| compound | symmetry | system | method | remark | magnetic moment per atom [μB per atom] |
|---|---|---|---|---|---|
| tetragonal MnFeNi6 | P4/mmm | +1% biaxial strain in the (100) plane | LDA | - | 1.23 |
| orthorhombic Y2NiBiO7 | Imma | - | r2SCAN | - | 0.09 |
| tetragonal K2CuCl4 | P4/mmm | - | WC | not the ground state | 0.14 |
| cubic Sr2ZrFeO6 | Fm-3m | - | LDA | - | 0.20 |
| ScBiFe2O6 | R3 | - | RPBE | - | 0.00 |
| monoclinic Co2Ni3Cu2 | Cm | -0.8% uniaxial strain along [001] | PBEsol | - | 0.68 |
| orthorhombic VCoAs | Pnma | - | PBE | - | 0.00 |
| Ru2FeSi | Fm-3m | on the lattice of Ru2GeSi | PBE | - | 0.98 |